First-principles data

| crystal | space group | method | formation energy from the elements [eV per atom] | experiment |
|---|---|---|---|---|
| Li2ZnMo2O8 | R3, no. 146 | r2SCAN | -2.1 | - |
| GeO2 | I-42d, no. 122 | HSE06 | -1.6 | GeO2 (phase not stated): formation enthalpy = -580 kJ/mol (298 K) |
| RbY3HfZrO9 | P2_1/m, no. 11 | PBEsol | -3.4 | - |
| YZr2VO8 | I-4, no. 82 | r2SCAN | -3.4 | - |
| Heusler Pd2HfSn | - | PBEsol | -0.7 | - |
| Ca3Mn2(CN2)5 | C2/m, no. 12 | r²SCAN+rVV10 | -0.8 | - |
| guanajuatite (Bi2Se3) | - | r²SCAN+D4 | -0.4 | Bi2Se3 (R-3m): formation enthalpy = -139.95 kJ/mol |
| LiGaSn2O6 | Pnn2, no. 34 | r²SCAN+rVV10 | -2.0 | - |